Calculated properties

We ran PBE0-D3(BJ) on the gas-phase reaction Rh(iPr-amd)(C2H4)2 + NH3 → Rh(NH2)(C2H4)2 + HiPr-amd (iPr-amd: N,N'-diisopropylacetamidinato) (remark: not checked against measurements; the saddle lies below the separated products; the barrier from the reactants' complex may be much higher) and found that its one-step enthalpic barrier at 298 K, measured from the isolated reactants is -2.1 kJ/mol and its ΔS_act at 298 K, 1 bar (one step, reactants at infinite separation) is -166 J/(mol K).
When the gas-phase reaction Ga(tBu)3 + NH3 → Ga(tBu)2(NH2) + isobutane is calculated with PBE0-D3(BJ) (remark: not checked against measurements; the barrier from the reactants' complex may be much higher), the one-step enthalpic barrier at 298 K, measured from the isolated reactants is 53.3 kJ/mol and the ΔS_act at 298 K, 1 bar (one step, reactants at infinite separation) is -154 J/(mol K).